Computed values

[PBE] ZrTaC2 (space group P4/mmm), neutral point defect Ta_Zr, 32-atom host supercell: electronic DOS in a window of about ±0.4 eV centered on the Fermi energy = 0.273 states/eV per atom